Crystal & Symmetry & Theory & Remark & Result & measured \\
\hline
Fe4Co4SiGe3 & Pm, monoclinic & r²SCAN & - & D_calc 8.273 g/cm3; nearest-neighbor distance averaged over all atoms 2.386 Å; unit-cell parameter a 4.978 Å; b 3.932 Å; lattice parameter c 7.231 Å; interaxial angle β in the conventional cell 90.60 degrees & - \\
Sn2Ge6S4Te3Se & Cm, monoclinic & GGA-PBEsol & - & D_calc 5.656 g/cm3; nearest-neighbor distance averaged over all atoms 2.701 Å; unit-cell parameter a 26.86 Å; b 4.000 Å; lattice parameter c 6.931 Å; interaxial angle β in the conventional cell 94.92 degrees & - \\
In2Sb2TeS5 & Cm, monoclinic & r²SCAN+D3(BJ) & - & D_calc 5.030 g/cm3; nearest-neighbor distance averaged over all atoms 2.627 Å; unit-cell parameter a 19.68 Å; b 3.873 Å; lattice parameter c 6.960 Å; interaxial angle β in the conventional cell 108.7 degrees & - \\
Sc2Zr2Se5S & Pm & r²SCAN & - & D_calc 4.847 g/cm3; nearest-neighbor distance averaged over all atoms 2.660 Å; unit-cell parameter a 6.553 Å; b 6.402 Å; lattice parameter c 6.562 Å; interaxial angle β in the conventional cell 119.5 degrees & - \\
MnRuRh2Ga2 & Cm, monoclinic & r²SCAN & - & D_calc 10.23 g/cm3; nearest-neighbor distance averaged over all atoms 2.578 Å; unit-cell parameter a 8.480 Å; b 6.030 Å; lattice parameter c 6.704 Å; interaxial angle β in the conventional cell 108.3 degrees & - \\
Cu3AgBi2O6 & P2_1/c, monoclinic & GGA-PBEsol & - & D_calc 8.283 g/cm3; nearest-neighbor distance averaged over all atoms 1.993 Å; unit-cell parameter a 5.838 Å; b 6.101 Å; lattice parameter c 10.81 Å; interaxial angle β in the conventional cell 122.2 degrees & - \\
KMg3ZnBi3 & R3m, rhombohedral & r²SCAN & - & D_calc 5.356 g/cm3; nearest-neighbor distance averaged over all atoms 2.920 Å; unit-cell parameter a 4.793 Å; lattice parameter c 37.60 Å; mean bond length at the Mg site for 4-fold coordination 2.949 Å; mean bond length at the Zn site for 4-fold coordination 2.929 Å & - \\
SrCa3Sc2Ag8Ge6 & Fmm2, orthorhombic & r²SCAN & - & D_calc 6.185 g/cm3; nearest-neighbor distance averaged over all atoms 2.745 Å; unit-cell parameter a 8.396 Å; b 8.460 Å; lattice parameter c 24.14 Å; mean bond length at the Ca site for 12-fold coordination 3.301 Å & - \\
Li4Al3GaSe8 & I-4m2, tetragonal & HSE & - & D_calc 3.666 g/cm3; nearest-neighbor distance averaged over all atoms 2.437 Å; unit-cell parameter a 7.790 Å; lattice parameter c 12.09 Å; mean bond length at the Ga site for 4-fold coordination 2.431 Å; mean bond length at the Al site for 4-fold coordination 2.408 Å & - \\
Nb2CrFeRu2 & C2/m & GGA-PBEsol & - & D_calc 9.762 g/cm3; nearest-neighbor distance averaged over all atoms 2.538 Å; unit-cell parameter a 8.259 Å; b 5.113 Å; lattice parameter c 4.804 Å; interaxial angle β in the conventional cell 123.8 degrees & - \\
Ti3VB4 & Cm, monoclinic & r²SCAN & - & D_calc 4.853 g/cm3; nearest-neighbor distance averaged over all atoms 2.058 Å; unit-cell parameter a 6.432 Å; b 6.041 Å; lattice parameter c 4.486 Å; interaxial angle β in the conventional cell 111.0 degrees & - \\
Ac4Se2TeSH4 & C2/m, monoclinic & HSE & - & D_calc 7.645 g/cm3; nearest-neighbor distance averaged over all atoms 2.709 Å; unit-cell parameter a 18.26 Å; b 4.287 Å; lattice parameter c 7.466 Å; interaxial angle β in the conventional cell 113.9 degrees & - \\
Ag2Zn4AlGaO8 & Amm2 & HSE & - & D_calc 5.817 g/cm3; nearest-neighbor distance averaged over all atoms 1.919 Å; unit-cell parameter a 6.839 Å; b 6.837 Å; lattice parameter c 8.571 Å; mean bond length at the Al site for 4-fold coordination 1.772 Å & - \\
Mg6Tl3InGa6 & C2, monoclinic & GGA-PBEsol & - & D_calc 6.403 g/cm3; nearest-neighbor distance averaged over all atoms 2.954 Å; unit-cell parameter a 6.185 Å; b 17.61 Å; lattice parameter c 6.156 Å; interaxial angle β in the conventional cell 91.83 degrees & - \\
SiGeC2 & Cm & r²SCAN & - & D_calc 4.664 g/cm3; nearest-neighbor distance averaged over all atoms 1.908 Å; unit-cell parameter a 31.44 Å; b 3.154 Å; lattice parameter c 5.458 Å; interaxial angle β in the conventional cell 99.98 degrees & - \\
Pd5SnSe2 & I4/mmm, tetragonal & r²SCAN+D3(BJ) & - & D_calc 9.348 g/cm3; nearest-neighbor distance averaged over all atoms 2.575 Å; mean bond length at the Se site for 4-fold coordination 2.496 Å & - \\
NbCr2Se5S & Cm, monoclinic & r²SCAN+rVV10 & - & D_calc 5.537 g/cm3; nearest-neighbor distance averaged over all atoms 2.465 Å; unit-cell parameter a 13.25 Å; b 3.515 Å; lattice parameter c 8.377 Å; interaxial angle β in the conventional cell 106.5 degrees & - \\
Cu9CoSb2 & P-3m1, trigonal & r²SCAN & - & D_calc 8.964 g/cm3; nearest-neighbor distance averaged over all atoms 2.594 Å; unit-cell parameter a 5.352 Å; lattice parameter c 6.530 Å; mean bond length at the Sb site for 12-fold coordination 2.699 Å; mean bond length at the Co site for 12-fold coordination 2.622 Å & - \\
ZrW2 & P6_3/mmc, hexagonal & r²SCAN & - & D_calc 13.70 g/cm3; nearest-neighbor distance averaged over all atoms 2.822 Å; unit-cell parameter a 5.429 Å; lattice parameter c 8.713 Å; mean bond length at the Zr site for 16-fold coordination 3.198 Å & ZrW2 (Cu2Mg type, Fd-3m): density = 14.31 g/cm³ \\
Mn3Cr5Fe3Si5 & R3m, rhombohedral & GGA-PBEsol & doubtful & D_calc 6.888 g/cm3; nearest-neighbor distance averaged over all atoms 2.372 Å; unit-cell parameter a 7.920 Å; lattice parameter c 9.756 Å; mean bond length at the Fe site for 14-fold coordination 2.591 Å; mean bond length at the Cr site for 14-fold coordination 2.592 Å & - \\
Nb2Mo5W & Immm, orthorhombic & r²SCAN & - & D_calc 10.89 g/cm3; nearest-neighbor distance averaged over all atoms 2.743 Å; unit-cell parameter a 3.186 Å; b 4.499 Å; lattice parameter c 18.07 Å; mean bond length at the Mo site for 8-fold coordination 2.757 Å & - \\
Ba3Sr2CaPd3Ag3 & C2, monoclinic & r²SCAN & - & D_calc 5.754 g/cm3; nearest-neighbor distance averaged over all atoms 3.048 Å; unit-cell parameter a 10.43 Å; b 11.75 Å; lattice parameter c 6.455 Å; interaxial angle β in the conventional cell 112.0 degrees & - \\
HfTiAg10 & I4/mmm, tetragonal & r²SCAN & - & D_calc 10.29 g/cm3; nearest-neighbor distance averaged over all atoms 2.898 Å; unit-cell parameter a 4.140 Å; lattice parameter c 24.58 Å; mean bond length at the Hf site for 12-fold coordination 2.939 Å; mean bond length at the Ti site for 12-fold coordination 2.939 Å & - \\
La3Ag2Al7 & R-3m, rhombohedral & r²SCAN & - & D_calc 5.385 g/cm3; nearest-neighbor distance averaged over all atoms 2.862 Å; unit-cell parameter a 5.701 Å; lattice parameter c 26.99 Å; mean bond length at the La site for 16-fold coordination 3.429 Å & - \\
RhPt2Ni5 & I4/mmm, tetragonal & r²SCAN & - & D_calc 13.19 g/cm3; nearest-neighbor distance averaged over all atoms 2.581 Å; unit-cell parameter a 5.260 Å; lattice parameter c 7.157 Å; mean bond length at the Ni site for 12-fold coordination 2.597 Å & - \\
Sb4AsPTeS3 & Cm, monoclinic & HSE06+D3 & - & D_calc 5.366 g/cm3; nearest-neighbor distance averaged over all atoms 2.469 Å; unit-cell parameter a 10.90 Å; b 3.963 Å; lattice parameter c 12.71 Å; interaxial angle β in the conventional cell 113.0 degrees & - \\
In4GaAs3N2 & C2/m, monoclinic & r²SCAN & - & D_calc 6.997 g/cm3; nearest-neighbor distance averaged over all atoms 2.346 Å; unit-cell parameter a 11.36 Å; b 5.312 Å; lattice parameter c 8.261 Å; interaxial angle β in the conventional cell 131.9 degrees & - \\
Y4ScGa3C4O4 & Pm, monoclinic & r²SCAN & - & D_calc 5.322 g/cm3; nearest-neighbor distance averaged over all atoms 2.104 Å; unit-cell parameter a 6.026 Å; b 3.497 Å; lattice parameter c 10.90 Å; interaxial angle β in the conventional cell 101.2 degrees & - \\
SrCaMgPBi & Cmc2_1, orthorhombic & HSE & - & D_calc 4.436 g/cm3; nearest-neighbor distance averaged over all atoms 2.816 Å; unit-cell parameter a 4.461 Å; b 16.86 Å; lattice parameter c 7.807 Å; mean bond length at the Bi site for 8-fold coordination 3.248 Å & - \\
Mg4TiIn & Amm2, orthorhombic & r²SCAN & - & D_calc 3.327 g/cm3; nearest-neighbor distance averaged over all atoms 3.071 Å; unit-cell parameter a 5.058 Å; b 3.105 Å; lattice parameter c 16.52 Å; mean bond length at the Ti site for 12-fold coordination 3.097 Å & - \\
VCr3Pt12 & Im-3m, cubic & GGA-PBEsol & - & D_calc 18.36 g/cm3; nearest-neighbor distance averaged over all atoms 2.721 Å; unit-cell parameter a 7.725 Å; mean bond length at the V site for 12-fold coordination 2.718 Å; mean bond length at the Cr site for 12-fold coordination 2.736 Å & - \\
TaNb2Mo7W & Cm, monoclinic & r²SCAN & - & D_calc 11.38 g/cm3; nearest-neighbor distance averaged over all atoms 2.737 Å; unit-cell parameter a 16.27 Å; b 3.186 Å; lattice parameter c 7.137 Å; interaxial angle β in the conventional cell 105.3 degrees & - \\